Simulation summary

formula & theory & remark & VBO (film relative to the substrate) [eV] & CBO (film relative to the substrate) [eV] \\
\hline
α-BaCu$_2$Se$_2$(001) deposited on cubic ZnTe(110) & r²SCAN+rVV10 with HSE06 band edges & - & 0.446 & 0.102 \\
trigonal BeF$_2$(10$\bar{1}$0) deposited on tetragonal CuGaSe$_2$(101) & r²SCAN+rVV10 with HSE06 band edges & - & -6.62 & 3.08 \\
cubic GaP(110) deposited on high-temperature BaGeO$_3$(001) & r²SCAN+rVV10 with HSE06 band edges & - & 3.32 & 0.0295 \\
cubic BaO(100) deposited on tetragonal Sr$_2$ZnN$_2$(110), fit 3 & r²SCAN+rVV10 with HSE06 band edges & - & -1.37 & 0.240 \\
hexagonal Si$_3$N$_4$(10$\bar{1}$0) deposited on tetragonal GeO$_2$(100), fit 2 & r²SCAN+rVV10 with HSE06 band edges & - & 3.28 & 5.32 \\
monoclinic La$_2$SiO$_5$(100) deposited on tetragonal CaMoO$_4$(112) & r²SCAN+rVV10 with HSE06 band edges & - & 0.362 & 1.78 \\
Pm-3m CsBr(110) on P-3m1 PtS2(0001) & r²SCAN+rVV10 with HSE06 band edges & - & -0.555 & 3.81 \\
tetragonal CuAlSe$_2$(101) deposited on rhombohedral GeTe(11$\bar{2}$0) & r²SCAN+rVV10 with HSE06 band edges & - & -1.01 & 0.594 \\
P-43m Cu3VS4(100) on I-4 Cu2ZnSnS4(001) & r²SCAN+rVV10 with HSE06 band edges & - & -0.715 & -0.0429 \\
cubic VFeSb(110) deposited on polar orthorhombic ZrO$_2$(110) & r²SCAN+rVV10 with HSE06 band edges & - & 3.38 & -0.679 \\
P63/mmc InSe(0001) on Immm CsO(011) & r²SCAN+rVV10 with HSE06 band edges & - & -0.782 & -2.89 \\
zinc-blende BN(110) deposited on trigonal HfS$_2$(0001) & r²SCAN+rVV10 with HSE06 band edges & - & -1.19 & 2.75 \\
half-Heusler YNiSb(110) deposited on orthorhombic Cs$_2$P$_3$(111) & r²SCAN+rVV10 with HSE06 band edges & - & 0.978 & -0.0106 \\
rhombohedral KErTe$_2$(10$\bar{1}$4) deposited on orthorhombic Si$_2$CN$_4$(100) & r²SCAN+rVV10 with HSE06 band edges & 4f levels left out & 2.31 & -1.81 \\
cubic BP(110) deposited on cubic CsPbCl$_3$(110) & r²SCAN+rVV10 with HSE06 band edges & - & -0.000872 & 0.397 \\
β-BaO$_2$H$_2$(001) deposited on rhombohedral Sb$_2$Te$_3$(0001) & r²SCAN+rVV10 with HSE06 band edges & - & -1.58 & 4.69 \\
I-42d CuGaS2(110) on C2/c Y2SiO5(20-1) & r²SCAN+rVV10 with HSE06 band edges & - & 2.98 & -1.40 \\
rhombohedral AgScO$_2$(0001) deposited on cubic ZrO$_2$(111) & r²SCAN+rVV10 with HSE06 band edges & - & 3.87 & 2.39 \\
rhombohedral RbTbS$_2$(10$\bar{1}$4) deposited on cubic CdS(110) & r²SCAN+rVV10 with HSE06 band edges & 4f levels left out & -0.0146 & 1.00 \\
orthorhombic CaTiO$_3$(100) deposited on half-Heusler LiAlGe(110) & r²SCAN+rVV10 with HSE06 band edges & - & -3.86 & -0.256 \\
rhombohedral Sr$_2$NBr(10$\bar{1}$1) deposited on cubic Si(100), fit 2 & r²SCAN+rVV10 with HSE06 band edges & - & -0.443 & 1.32 \\
cubic AlP(110) deposited on monoclinic La$_2$Si$_2$O$_7$(011) & r²SCAN+rVV10 with HSE06 band edges & - & 2.26 & -2.43 \\
B3 AlSb(110) deposited on monoclinic HfSe$_3$(001) & r²SCAN+rVV10 with HSE06 band edges & - & 0.313 & 1.04 \\
orthorhombic Si$_2$CN$_4$(100) deposited on orthorhombic ScAlN$_2$(010) [wurtzite (10-10)], fit 2 & r²SCAN+rVV10 with HSE06 band edges & - & -0.547 & 1.01 \\